Computed values

When rhombohedral Ga4Sb3As (#160) is calculated with Meep, on r2SCAN+rVV10, the contrast for dense lines and spaces on the mask is 91.7 % and the mask ΔBF between two pitches is 14.3 nm.

When monoclinic PbY2Te4 (#12) (carriers: electrons, per-atom: 0.1) is calculated with DFT (r2SCAN), the r2SCAN superconducting transition temperature at a doping of 0.1 electrons per atom is 0.2 K, the superconducting Tc from an anisotropic r2SCAN calculation with 0.1 extra electrons/atom is 0.2 K, the λ (r2SCAN, electron doping of 0.1 e/atom) is 0.37 and the r2SCAN logarithmically averaged phonon energy ħω_log with 0.1 added electrons per atom is 7.9 meV.

We ran an optimally tuned hybrid with spin-orbit coupling on tetragonal Cu2MgSiTe4 (#121) and found that its calculated band-gap energy is 1.65 eV.

We ran DFT (r2SCAN) on a (001) slab of tetragonal Ta2Mo (#139) and found that its work function Φ is 3.93 eV.

We ran DFT (r2SCAN) on tetragonal Hf3Zr2Si4 (#92) and found that its r2SCAN full-QHA average linear CTE at 300 K is 7.7 ppm/°C, its proportion of the positive part of the thermal expansion coefficient α at 300 K cancelled by phonons with Grüneisen parameter γ < 0, from the r2SCAN functional is 0.00 % and its absolute deviation of the average CLTE at 300 K from 21 × 10⁻⁶/K, calculated with r²SCAN is 13.5 ppm/°C.

We ran DFT (r2SCAN) on orthorhombic Ba4Mo3O10 (#64) (no spin) and found that its calculated band-gap energy is 0.00 eV.

We ran DFT (r2SCAN) on gamma2′-AuCd and found that its E_f is -0.21 eV atom⁻¹. Experimentally, AuCd (phase not stated) has a formation enthalpy of -9.28 kcal/mol (298.15 K).

We ran DFT (r2SCAN) on monoclinic InNb2O6 (#12) and found that its shear modulus is 51 GPa and its E-modulus is 128 GPa.